(0 0 1)-oriented CsGaSe2 surface (#15), 11.3 Å thick / LDA / computed direct band gap 2.298 eV
(1 0 0)-oriented TaVO5 surface (#85), 10.2 Å thick / HSE06 (remark: doubtful: the cell's symmetry or starting geometry may have kept it from a lower structure) / computed direct band gap 3.123 eV